crystal; space group; case; functional; remark; result
Ce4Pt3GeIn2; Amm2; -; PBEsol; -; "shear modulus (Hill average) 39.10 GPa; Young's modulus (Hill average) 104.0 GPa; Poisson's ratio (Hill average) 0.330; longitudinal speed of sound in a polycrystal 3.793 km/s; transverse speed of sound in a polycrystal 1.913 km/s; elastic Debye temperature 226.2 K"
In2Ga2SbTe3; Imm2; -; LDA; doubtful: it includes the strain energy of another functional's geometry; energy of formation -0.20 eV per atom
Ta3Ru3Pd2; Pmmm; (100)-plane biaxial strain: -2.25%, cell clamped out of plane; PBEsol; -; "density of states within about 0.2 eV of the Fermi level 0.692 states/eV per atom; energy relative to the unstrained cell 29.83 meV/atom; mean in-plane stress, positive in tension -14.68 GPa"
CdO; Fm-3m; +1% biaxial strain in the (001) plane; PBEsol; -; "density of states within about 0.2 eV of the Fermi level 0.198 states/eV per atom; mean Fermi velocity 2.318 10⁵ m/s; energy relative to the unstrained cell 1.516 meV/atom; mean in-plane stress, positive in tension 1.945 GPa"